Task: estimate the transition-state theory on r2SCAN+rVV10 (no better than guessing on published processes) result for the initial uptake of tetrakis(dimethylamido)hafnium after the inhibitor butanal (100 Pa; a layer with a one-molecule gap in each cell wherever it stays) on clean Mo(110) compared with amorphous HfO$_2$ with an OH density of 6.7 nm⁻² (gas-phase precursor at a pressure of 10 Pa) (remark: this method missed its lab check on sticking probabilities; first steps on ideal surfaces, not a film's selectivity; one patch of a glass that a learned potential made; this approach missed its lab check on selectivity; uptake on HfO2 is rough; uptake on Mo(110) may be too high).
Answer: decadic logarithm of the uptake rate ratio r(Mo(110))/r(HfO$_2$) at 150 °C -25.6, decadic logarithm of the uptake rate ratio r(Mo(110))/r(HfO$_2$) at 250 °C -22.6 and decadic logarithm of the uptake rate ratio r(Mo(110))/r(HfO$_2$) at 350 °C -20.6